DFT results

At the ωB97M-V//ωB97X-D3(BJ) level, gaseous IrCp(OH2) (name: aqua(cyclopentadienyl)iridium) shows an Ir 6s character of the excess-electron orbital in the fragmented anion of 73 %, a C 2p character of the excess-electron orbital in the fragmented anion of 5 %, an Ir 5d character of the excess-electron orbital in the fragmented anion of 4 %, a contribution from outside the free atoms' occupied shells to the added electron's orbital in the fragmented anion of 14 % and a spatial extent (rms radius) of the excess-electron orbital in the fragmented anion of 2.0 angstrom.